Al2PSb (space group P3m1), -1.5% uniaxial strain along [11-20]
functional: DFT-r2SCAN
strain averaged over the two transverse directions: 0.341 %

ordered InP0.5As0.5 (space group P-4m2), +1% uniaxial strain along [001]
functional: DFT-PBEsol
strain averaged over the two transverse directions: -0.332 %

YLuO3 (space group P3m1), +1.6% uniaxial strain along [0001]
functional: DFT-PBEsol
strain averaged over the two transverse directions: -0.382 %

V2Mo2O11 (space group R-3m), -1.5% uniaxial strain along [0001]
functional: PBE+D3(BJ)
strain averaged over the two transverse directions: 0.185 %